ordered Mg₀.₅Cd₀.₅Se (Pmc2₁) by PBEsol → computed max. energy gap near E_F 1.502 eV, computed energy gap between occupied and unoccupied states 1.502 eV
W₄Ni₃ (P1), Nb-on-W substitution (Nb_W) (site 2 of 4), 1 of 16 replaced by HSE06 → substitutional energy -0.38 eV
Zr₂V₃Ir (P6₃/mmc) by HSE06 → density of states within about 0.4 eV of the Fermi energy 0.606 states/eV per atom
Fe₆PtPd (P4/mmm), neutral Fe antisite on the Pd site (Fe_Pd), 32 atoms per supercell by PBEsol → density of states within about 0.4 eV of the Fermi energy 1.237 states/eV per atom, spin polarisation near the Fermi level -34.42 %, net spin magnetisation per cell 67.72 μ_B, maximum spin magnetic moment on a single atom 2.670 μ_B
FeAl₆Si₂ (P6̄2m) by r²SCAN → a-axis length 6.644 Å, c lattice constant 3.564 Å
NaFeSe₂O₈ (C2/m), H-on-O substitution (H_O) (site 3 of 3), 1 of 24 replaced by PBEsol → net spin magnetisation per cell 14 μ_B, maximum spin magnetic moment on a single atom 3.752 μ_B
Nb8As3P5 (Cmm2), neutral As-on-P antisite (site 2 of 3), 32-atom cell by HSE06 → density of states within about 0.4 eV of the Fermi energy 0.158 states/eV per atom
CsBeCl3 (C2/m), Br substituting for Cl (3-fold site), 1 in 18 by PET-OMat-S (machine-learned potential) → substitutional energy 0.66 eV